Calculated properties

Ge(100)-(2×1), with one OH and one H on each dimer, and every OH on the same side of the row, band of the Hf-N stretch of N bonded to two C and Hf (mixed with the N-C stretch of CH2 bonded to C and N; the 2nd highest in wavenumber of 3 such; one mode per cell) at the reacting site after the step O-H* + Hf(NEtMe)4 → O-Hf(NEtMe)3* + HNEtMe, 1.3 nm² cell | r²SCAN+rVV10 (remark: not checked against measurements; the product may have lower forms) | infrared intensity (per cell, field normal to the surface) 0.0 km/mol
ZrO2(-111) (monoclinic, hydroxylated, bridging OH at 4.5 nm⁻²), surface Zr atom (bonded to 6 O, and to C of the adsorbate; 1.8 Å below the adsorbate-free surface's top heavy atom) beside intact adsorbed AlEt3, θ = 0.75 nm⁻² | r²SCAN ΔSCF on r²SCAN+rVV10 geometries (remark: its lab check passed, but had no case like this; its calibration, in a metal, may not carry over; a bond of the surface opens; less sure, as electrons probably drifted into a level that the hole pulls down; less sure for a transition metal in a compound) | core-level Zr 3d5/2 binding energy (from the vacuum level of the adsorbate-free surface, calibrated to one measured line) 186.13 eV
reaction Ir(MeCp)(chd)* + O* → Ir(MeCp)* + cyclo[CH(O)CHCH2CH2CHCH]* on Ir(100), chd: 1,3-cyclohexadiene | harmonic transition-state theory on RPBE//rev-vdW-DF2 (remark: the path may rise further; the barrier may be far too high, as the path may not begin at the reactant's lowest pose; only an estimate, as no saddle converged) | log10 of the backward rate constant in s⁻¹ (300 °C, per site at unit coverages) -9.2
(CH3)3CNH2 adsorbed on Rh(111) already carrying 7.9 CO adsorbates per square nanometre, slab cell with a surface area of 1.01 nm² | rev-vdW-DF2 | shortest bond from adsorbate N to surface Rh 2.16 Å | longest C-C bond length within the adsorbate 1.54 Å | C-N bond length within the adsorbate 1.51 Å